Calculated properties

1. ordered AlP0.5As0.5 [No. 8], +0.5% uniaxial deformation along [100]: LAK (remark: doubtful: it includes the strain energy of another functional's geometry) energy difference ΔE with respect to the unstrained lattice -0.435 meV/atom
2. A15 V3Pt [No. 223], +3% biaxial strain in (110), no Poisson relaxation: MEAM (force field) energy difference ΔE with respect to the unstrained lattice 34.13 meV/atom, average in-plane stress (σxx + σyy)/2 (tensile > 0) 12.02 GPa
3. Sr2CuO4 [No. 139], +1.5% uniaxial deformation along [001]: vdW-DF energy difference ΔE with respect to the unstrained lattice 1.438 meV/atom, uniaxial tensile stress (negative in compression) 2.025 GPa
4. Hf2SiN4 [I-42d], +1.2% biaxial strain in the (001) plane: MACE-MPA-0+D3(BJ) (machine-learned potential) energy difference ΔE with respect to the unstrained lattice 3.806 meV/atom, average in-plane stress (σxx + σyy)/2 (tensile > 0) 4.210 GPa